DFT results

According to r²SCAN with HSE06 band edges, Al_Be in chalcopyrite BeSnP₂ (growth conditions most conducive to defect formation) has a formation energy E_f of the defect with charge +1 for a Fermi level at the top of the valence band of -0.59 eV and a formation energy E_f of the defect with charge 0 for a Fermi level at the top of the valence band of 1.01 eV.
At the r²SCAN+rVV10 with HSE06 band edges level, V_K in K₂ThSeS₂ (space group C2/m) (2a site at (0, 0, 0)) (remark: further charges may be stable) shows a number of unpaired electrons per defect of charge +1 of 0.00, a number of unpaired electrons per defect of charge 0 of 1 and a number of unpaired electrons per defect of charge -1 of 0.00.
According to r2SCAN meta-GGA, a (100)-oriented surface of Ba₃CaO₄ (space group Amm2) (outermost layer Ba₂O₂, subsurface BaCaO₂, from the bulk band edges) has a VBM depth below vacuum of 2.71 eV.
According to r2SCAN meta-GGA, a (112̄0)-oriented surface of YCo₃B₂ (space group P6/mmm) (outermost layer 2 Co, subsurface YCoB₂) has a workfunction of 4.21 eV.
According to r2SCAN meta-GGA, neutral V_N in HfTiN₂ (space group I4₁/amd) (N-rich growth conditions) has a formation energy without structural relaxation of 3.49 eV and a variation of the total magnetic moment of 0.0 μ_B.
At the r2SCAN meta-GGA level, the P_Te–Cl_Te complex in ZnTe (space group F4̄3m) (remark: the host may rearrange around Cl_Te–P_Te(-2)) shows a metastable transition level ε(1-/2-) measured from the VBM of 1.18 eV.
At the r²SCAN+rVV10 level, Na2Mg(SO3)2·2H2O (space group P-1) shows an out-of-plane distance between a layer's outermost nuclei of 5.22 Å, a bulk interlayer spacing of 6.57 Å and a nearest atom-pair distance across the interlayer gap of 1.68 Å.
At the HSE06 hybrid DFT level, Zr_Y in YWN₃ (space group C2/c) (Wyckoff position 4e at (0, 0.09, 0.25)) shows a transition level ε(1+/1-) measured from the VBM of 3.16 eV and a transition level ε(1+/1-) measured down from the CBM of 0.22 eV.
At the r2SCAN meta-GGA level, the (11-20) surface of LaMgPd (space group P-62m) (ending in half a plane of Mg over 2 Mg) shows a workfunction of 3.28 eV.
According to HSE06 hybrid DFT, Ge on As's site in InAsS3 (space group Cmc21) has a transition level ε(1+/1-) measured from the VBM of 0.71 eV and a transition level ε(1+/1-) measured down from the CBM of 0.79 eV.
According to r2SCAN meta-GGA, the (110) surface of ThPtSn (space group F-43m) (ending in ThPtSn over ThPtSn, from the bulk band edges) has an E_vac − E_CBM of 3.08 eV.
At the r²SCAN with HSE06 band edges level, Crᵢ in cubic diamond (C) shows a zero-phonon line for hole capture in charge state -1 of 3.80 eV, a structural relaxation energy after a defect of charge -1 captures a hole of 0.14 eV, a mean phonon energy ħω for hole capture at q = -1 of 120 meV, a lower limit on the Huang–Rhys factor for hole capture by a center of charge -1 of 1.1, a classical barrier ΔEb for non-radiative hole capture in the -1 charge state of 24.72 eV and a vertical emission energy for radiative hole capture by the -1 state of 3.66 eV.